Simulation summary

[the study of doping limits (r²SCAN, against HSE06's band edges)] monoclinic HgAg₂SiSe₂S₂ (C2): n-type dopability limit below the conduction-band minimum (CBM) = 0.41 eV, Fermi-level limit for hole doping, measured upward from the top of the valence band = 0.23 eV
[the study of doping limits (r²SCAN, against HSE06's band edges)] tetragonal Cu₄NaK₃Se₄ (P4mm): n-type dopability limit below the conduction-band minimum (CBM) = 1.35 eV, Fermi-level limit for hole doping, measured upward from the top of the valence band = -0.62 eV
[the study of doping limits (r²SCAN, against HSE06's band edges)] orthorhombic RuSi₂ (Cmce): n-type dopability limit below the conduction-band minimum (CBM) = 0.13 eV, Fermi-level limit for hole doping, measured upward from the top of the valence band = -0.69 eV
[the study of doping limits (r²SCAN, against HSE06's band edges)] Li3CuGa2Al2Ge8N16 (Pm): n-type dopability limit below the conduction-band minimum (CBM) = 0.65 eV, Fermi-level limit for hole doping, measured upward from the top of the valence band = 0.90 eV, lower of the two doping limits, each measured into the gap from its band edge = 0.65 eV
[the study of doping limits (r²SCAN, against HSE06's band edges)] monoclinic Ag₄Hg₄V₃O₁₆As (Pm): n-type dopability limit below the conduction-band minimum (CBM) = 1.15 eV
[the study of doping limits (r²SCAN+rVV10, against HSE06's band edges)] Li4Ca4Sb3As (P-62m): n-type dopability limit below the conduction-band minimum (CBM) = -0.36 eV, Fermi-level limit for hole doping, measured upward from the top of the valence band = -0.55 eV
[the study of doping limits (r²SCAN+rVV10, against HSE06's band edges)] monoclinic AlCdAgTe₃ (Cm): n-type dopability limit below the conduction-band minimum (CBM) = 0.61 eV, Fermi-level limit for hole doping, measured upward from the top of the valence band = 0.02 eV
[the study of doping limits (r²SCAN+rVV10, against HSE06's band edges)] tetragonal ordered Hg₀.₇₅Zn₀.₂₅Se (I-42m): n-type dopability limit below the conduction-band minimum (CBM) = -0.74 eV, Fermi-level limit for hole doping, measured upward from the top of the valence band = -0.13 eV
[the study of doping limits (r²SCAN, against HSE06's band edges)] rhombohedral SrCa₆Zn₈OsC₁₆O₄₈ (R-3): n-type dopability limit below the conduction-band minimum (CBM) = 4.03 eV
[the study of doping limits (r²SCAN, against HSE06's band edges)] tetragonal AlAuTe₂ (I-42d): n-type dopability limit below the conduction-band minimum (CBM) = 0.94 eV
[the study of doping limits (r²SCAN, against HSE06's band edges)] trigonal SrBaLi₂Sb₂ (P-3m1): n-type dopability limit below the conduction-band minimum (CBM) = -0.44 eV
[the study of doping limits (r²SCAN, against HSE06's band edges)] orthorhombic zinc tin nitride (Pmc2₁): n-type dopability limit below the conduction-band minimum (CBM) = -1.00 eV, Fermi-level limit for hole doping, measured upward from the top of the valence band = 0.88 eV
[the study of doping limits (r²SCAN+rVV10, against HSE06's band edges)] Ga2TiS4 (P3m1): n-type dopability limit below the conduction-band minimum (CBM) = -0.33 eV
[the study of doping limits (r²SCAN+rVV10, against HSE06's band edges)] trigonal ZrHfSe₂S₂ (P3m1): n-type dopability limit below the conduction-band minimum (CBM) = -1.02 eV
[the study of doping limits (r²SCAN, against HSE06's band edges)] orthorhombic Zr₂ThN₄ (Cmcm): n-type dopability limit below the conduction-band minimum (CBM) = -1.51 eV
[the study of doping limits (r²SCAN+rVV10, against HSE06's band edges)] NaGa5S8 (Cmc21): n-type dopability limit below the conduction-band minimum (CBM) = 0.88 eV
[the study of doping limits (r²SCAN, against HSE06's band edges)] orthorhombic monocalcium gallate (Pna2₁): n-type dopability limit below the conduction-band minimum (CBM) = -0.12 eV, Fermi-level limit for hole doping, measured upward from the top of the valence band = 1.50 eV